DFT results

Q: What does HSE06 ΔSCF on r²SCAN+rVV10 geometries give for a surface Si atom (bonded to 3 Si, and to I of the adsorbate; 0.5 Å below the adsorbate-free surface's top heavy atom; one of 3 alike) beside reacted TiI4 (split into I3Ti (on Si) and I (on Si)) on clean Si(100)-p(2×2) with buckled dimers (at a coverage of 0.85/nm²) (remark: its lab check passed, but had no case like this; other products may be lower)?
A: The binding energy Eb of the silicon 2p3/2 level with respect to the vacuum level of the surface without adsorbates (calibrated to one measured line) is 105.12 eV and the binding energy offset of the silicon 2p3/2 photoemission peak from the substrate's own peak is 0.83 eV.

Q: What does HSE06 ΔSCF on r²SCAN+rVV10 geometries give for a Si atom (bonded to 3 H and N) of intact adsorbed SiH3(NiPr2) on dried amorphous SiO2, with strained, exposed Si and 1.4 free OH per nm² (coverage 0.69 per nm²) (remark: its lab check passed, but had no case like this; one small patch, and a learned potential made the glass; the surface is metastable, as it has a lower form; at best metastable, as a reacted form is lower)?
A: The binding energy Eb of the silicon 2p3/2 level with respect to the vacuum level of the surface without adsorbates (calibrated to one measured line) is 107.40 eV and the binding energy offset of the silicon 2p3/2 photoemission peak from the substrate's own peak is -1.45 eV.